r2SCAN+U predicts that MgMnSc₂O₆ (R3̄) has a hole effective mass mh* in the (001) plane of 5.7 m_e and an effective hole mass along the crystallographic c axis of 1.7 m_e.